Computed values

Task: estimate the HSE06 result for molybdenum replacing zinc in ordered Mg0.5Zn0.5O (space group Pmc21, no. 26) (chemically ordered alloy) (remark: this charge state isn't settled).
Answer: d_min(Mo–O), q = +4 1.79 Å, magnitude of the Mo displacement from its lattice site for defect charge +4 0.23 Å, d_min(Mo–O), q = +3 1.80 Å, magnitude of the Mo displacement from its lattice site for defect charge +3 0.27 Å, d_min(Mo–O), q = +2 1.90 Å and magnitude of the Mo displacement from its lattice site for defect charge +2 0.31 Å